Calculated properties

We ran ωB97M-V without VV10//ωB97X-D3(BJ) on gaseous YCl2(NHMe) (name: dichloro(methylamido)yttrium) and found that its permanent dipole moment (PDM) is 2.84 D.
When the reaction Si2Cl6(g) → Si2Cl5* + Cl* (dissociative adsorption) at the two atoms of one dimer (bare Si and bare Si) on otherwise H-covered Si(001)-2×1 (2.36 nm² cell) is calculated with rev-vdW-DF2//r2SCAN+rVV10 (remark: r2SCAN+rVV10 missed its lab check on barriers), the E<sub>act</sub> (adsorbed reactants → TS) is 0.12 eV, the relative energy of the TS (separated reactants = 0) is -0.41 eV, the E<sub>a</sub>,rev is 2.23 eV and the overall energy barrier (largest rise from any state to a subsequent one) is 0.12 eV.
We ran r2SCAN ΔSCF on HSE06 geometries on an O atom (bonded to 1 H at 0.98 Å, 1 Zn at 1.95 Å and 1 In at 2.16 Å; bonded to the added H; 4.1 Å into the amorphous In3GaZn2O8 from the interface) at an O vacancy with added 2 H (charge +2; 6.0 Å into the amorphous In3GaZn2O8 from the interface) in a stack of all-amorphous Al<sub>2</sub>O<sub>3</sub>-on-In<sub>3</sub>GaZn<sub>2</sub>O<sub>8</sub> stack (remark: atoms' shifts narrowly missed their lab check; one small model of the interface; includes a wider rearrangement of the stack; the passivant doesn't stay bonded at the defect) and found that its O 1s BE shift vs. the same atom without the defect is 2.33 eV.
We ran r2SCAN+rVV10 on MoO<sub>2</sub>Cl<sub>2</sub> adsorbed at the bare (-111) face of monoclinic HfO<sub>2</sub> (molecularly adsorbed at 0.76 per nm²) (remark: not checked against measurements) and found that its E<sub>slab</sub>+ads − E<sub>slab</sub> − E<sub>ads</sub>,free is -3.07 eV.
When silicon replacing gallium (SiGa) in GaSb (gallium antimonide) (+1 charge state, excluding phonon scattering by free carriers) is calculated with r2SCAN + T-matrix and Boltzmann transport (remark: this method missed its lab check on dopants that give free carriers; the defect's scattering is probably a little low), the critical defect concentration for a 10% drop in κ<sub>L</sub> at 300 K is 6.1e+19 cm^-3.
When the etch step (*O)3SiF + HCl(g) → (*O)2SiClF + *OH (HCl breaking the Si-O back bond) on F/α-cristobalite SiO<sub>2</sub>(101) at a coverage of 4.9 nm⁻² (1.63 nm² supercell) is calculated with HSE06-D3(BJ)//r2SCAN+rVV10 with a ωB97M-V cluster correction (remark: not checked against measurements), the reactant adsorption energy (negative if bound) is -0.20 eV and the E<sub>rxn</sub> (product minus isolated reactants) is 0.80 eV.
When SiH<sub>3</sub>SiH<sub>2</sub>* → SiH<sub>3</sub>* + SiH<sub>2</sub>* on Co/Si-terminated CoSi<sub>2</sub>(110) is calculated with optB88-vdW//rev-vdW-DF2 (remark: the same calculation in rev-vdW-DF2 missed its lab check; a bond is so stretched that an adsorbate may be little more than its pieces; the barrier may be far too high, as the path may not begin at the reactant's lowest pose; an earlier saddle may be higher), the E<sub>a</sub> from the adsorbed reactant is 0.49 eV.
When SiI4 adsorbed on bare NiAl(110) (coverage 1.08 per nm², intact) is calculated with vdW-DF2 (remark: the same calculation in r2SCAN+rVV10 missed its lab check; at best metastable, as a reacted form is lower in r2SCAN+rVV10), the E<sub>slab</sub>+ads − E<sub>slab</sub> − E<sub>ads</sub>,free is -0.54 eV.
When the reaction C4H10O3P* → C4H10O2P* + O* at a full inhibitor layer of butylphosphonic acid (bound by BuPO3H2 → PC4H10O3* + ½ H2; 5.4 per nm²) on clean (111) facet of Cu (1.48 nm² surface unit cell) is calculated with transition-state theory on optB88-vdW//r2SCAN+rVV10 (remark: r2SCAN+rVV10 missed its lab check on layers' densities and losses; other bonds change too; the products may lie far above their lowest places), the log10 k<sub>r</sub> (reverse reaction, k<sub>r</sub> in s⁻¹) at 250 °C is 11.3.
When a free-standing (10-11) film of 6 cation layers cut from hexagonal (P-3m1) La2O3 (indices defined for lattice constants 3.9, 3.9, 6.1 Å, nothing adsorbed) is calculated with r2SCAN on r2SCAN+rVV10 geometries (remark: not checked against measurements), the E<sub>surf</sub> (mean of both faces) is 1.30 J m⁻², the energy relative to the bulk hexagonal (P-3m1) phase is 369.3 meV per cation and the absolute difference in E<sub>vac</sub> between the top and bottom surfaces is 0.01 eV.
We ran a mean-field microkinetic model on rev-vdW-DF2 (worse than guessing on published processes) on thermal ALD of TaSi2 on Si-terminated TaSi2(10-12) from Ta(CH3O)5, then Si3H8 (doses: 10 Pa for 2 s then 100 Pa for 10 s, with 5 s purges) (remark: this model missed its lab check; growth from the precursor alone may be false; the model has no sink for the precursor's carbon, so any that stays limits growth; saturation is unsure, as dense layers rebuild the surface; no growth of TaSi2, with solid SiC favoured; that may be false, as this functional puts deposition too far uphill) and found that its net growth per cycle of silicon at a deposition temperature of 100 °C is 0.00 atoms/nm² and its net growth per cycle of tantalum at a deposition temperature of 100 °C is 0.00 atoms/nm².
We ran transition-state theory on rev-vdW-DF2//r2SCAN+rVV10 on the reaction O-ZnEt* + H2O → O-Zn(OH)* + C2H6 (co-reactant's ligand exchange; following O-H* + ZnEt2 → O-ZnEt* + C2H6; the grafted Zn is bonded to one O and one OH of the surface) on hydroxylated wurtzite ZnO(0001), with 5.6 bridging OH per nm² (1.08 nm² cell) (remark: r2SCAN+rVV10 missed its lab check on barriers; the barrier may be largely the molecule's release from another site; the polar slab has an unscreened field) and found that its log10 of the surface reaction rate constant in s⁻¹, starting from the adsorbed state, at 400 °C is 5.3.